Calculated properties

formula & case & functional & remark & segregation energy from a substitutional site in bulk Cu (negative if bound) [eV] \\
\hline
P impurity at the Σ5 (210)[001] symmetric tilt grain boundary in face-centered cubic Cu & one solute per 0.86 nm² of GB, occupying the Cu site that is most compressed & r2SCAN meta-GGA & this method missed its lab check & -0.04 \\